Simulation summary

RPBE predicts that a single Sn adatom at a type-A step edge (square microfacet) of Ir(111) (remark: the same calculation in r2SCAN+rVV10 missed its lab check on barriers) has a terrace migration energy for hopping, upper terrace of 0.128 eV, an energy barrier for hops parallel to the step, at its lower edge of 0.530 eV, an energy barrier for an adatom at the upper step edge to hop down to the lower terrace of 0.114 eV and a ΔE_ES for the hopping mechanism, E_TS(descent) − E_TS(terrace) of 0.012 eV. r2SCAN predicts that substitutional V on the Ni site in amorphous Ni₅₀Zr₅₀ (averaged over sites) (remark: this method missed its lab check; a learned potential made the glass; only 1 site gave a value; sites were chosen for an easy hop of the host's atom) has an E_a(vacancy hop) − E_a(Ni self-hop), from barrier difference minus vacancy binding of -0.06 eV. r2SCAN on HSE06 geometries predicts that the Ti-vacancy pair (Ti_{Zr}–V_{O}) in monoclinic ZrO₂ [#14] (charge 0, spin 1, on the O site with 3 Zr at a mean 2.09 Å, about C1 symmetry, nucleus: O with 4 Zr at 2.13 to 2.31 Å, 6.09 Å from the atom with the most spin) (remark: in a test radical the isotropic part was over 25% off the all-electron value) has a ¹⁷O A_iso of -5.57 MHz and an anisotropic ¹⁷O hyperfine coupling constant b (A∥ = a + 2b) of -0.59 MHz. rev-vdW-DF2//r2SCAN+rVV10 predicts that the reaction SiH2Cl2(g) → SiHCl2* + H* (dissociative adsorption; SiHCl2 goes to the Ge atom and H to the Ga atom) at the two atoms of one dimer (bare Ge and bare Ga) on clean Ge(001)-(2×1) surface (2.56 nm² slab cell) (remark: r2SCAN+rVV10 missed its lab check on barriers; a lower path may exist) has an E_a from the adsorbed state of 0.80 eV, an apparent barrier referenced to separated reactants of 0.32 eV, a backward reaction barrier of 1.20 eV and an effective energy barrier (largest climb from any state to any later state on the path) of 0.80 eV. HSE06 on r2SCAN geometries gives CdTe (F-43m) with Br on 6.25% of the Te sites (9.0×10²⁰ cm⁻³) (periodic array of neutral dopants, at the undoped r2SCAN+rVV10 lattice, no spin-orbit coupling) (remark: not checked against measurements) a no. of mobile electrons per dopant atom of 1 and a computed forbidden energy gap of the dopant-free host of 1.541 eV. r2SCAN+rVV10//rev-vdW-DF2 predicts that Cl adatom on Cl-precovered (9.9 per nm²), Si-terminated CoSi₂(111) (simulation cell of 1.12 nm² in the surface plane) (remark: the same calculation in rev-vdW-DF2 missed its lab check on clean surfaces; the surface itself rearranges; the layer rearranges into a lower form than its reference; the layer has a lower arrangement that the search missed; may include a further rebuilding of the surface) has an E_ad (negative = bound) of -2.36 eV. r2SCAN+rVV10 predicts that a shorted parallel-plate capacitor made of (0001)-oriented WZ ZnO and (111)-oriented, zirconium-terminated ZrN electrodes (8 cation planes thick, rock-salt ZrN strained to fit the film, single domain, planes counted from the interface that the polarization points away from) (remark: not checked against measurements; an interface reacted) has a mean QTAIM charge of the cations in cation plane 1 of 0.34 e, a mean QTAIM charge of the cations in cation plane 2 of 1.26 e, a mean QTAIM charge of the cations in cation plane 3 of 1.27 e, a mean QTAIM charge of the cations in cation plane 4 of 1.27 e, a mean QTAIM charge of the cations in cation plane 5 of 1.27 e and a mean QTAIM charge of the cations in cation plane 6 of 1.27 e. r2SCAN molecular dynamics gives the recoil ejection of SiI from the surface of Si(111), with one H on each top Si atom, then modified (H replaced by I: 7.8 per nm²) (kick along the outward normal to the group SiI as a whole, which has 3 Si-Si bonds to the surface and whose Si lies 2.45 Å below the highest atom, 1.15 nm² cell at 0 K) (remark: not checked against measurements) an outward kinetic energy of escaped silicon (estimated, 29.07 eV recoil) of 1.36 eV.